2H-GaP by r2SCAN+rVV10 => incompressibility 90 GPa; vs expt.: GaP (F-43m): bulk modulus = 89.3 GPa